Calculated properties

Formula, Symmetry, System, Theory, Remark, Electron work function [eV]
CaPt2GaSi(100), P4/nmm, film thickness 4.1 Å, PBEsol, -, 3.72
NiAu, P4/nmm, "(101) surface, 10.4 Å film", HSE06, "doubtful: the cells may be in different spin or electronic states, so their differences needn't come from the stated change", 4.71